| compound | symmetry | system | theory | average volume per atom [Å³ per atom] |
|---|---|---|---|---|
| rhombohedral Cd$_{3}$Mg$_{2}$S$_{4}$Se | R3m, #160 | - | r2SCAN meta-GGA | 25.0 |
| monoclinic In$_{5}$P$_{2}$As$_{2}$Sb | Cm, #8 | under uniaxial strain of +0.8% in the [100] direction | PET-OMAD-S (machine-learned potential) | 28.3 |